Al_Ga accompanied by added F near the interface of an a-SiO₂ layer on a-InGaZnO₄ (model #2), depth in a-InGaZnO₄ = 6.4 Å, relative to interface 1 / HISS (remark: one site in one model; the passivant doesn't stay bonded at the defect; includes a wider rearrangement of the stack; the same calculation in HSE06 missed its lab check) / E(+1/-1) − EV, with EV of amorphous InGaZnO₄: 1.87 eV
Zn on Hf's site near the interface of amorphous HfO2 on amorphous InGaZnO4, 0.5 Å into the amorphous HfO2 from interface 2, at a site bonded to 8 O / HISS (remark: one site in one model; a metastable level in HSE06; the same calculation in HSE06 missed its lab check) / E(-1/-2) − EV, with EV of amorphous InGaZnO₄: 2.22 eV
near-interface C_O plus H in an a-Al₂O₃/a-InGaZnO₄ stack, depth in a-InGaZnO₄ = 6.3 Å, relative to interface 2 / HSE06 (remark: one site in one model; a metastable level; the glass itself may hold the carrier; includes a wider rearrangement of the stack; its depth differs with its charge; this method missed its lab check) / E(+3/+2) − EV, with EV of amorphous InGaZnO₄: 1.92 eV / E(+2/+1) − EV, with EV of amorphous InGaZnO₄: 1.80 eV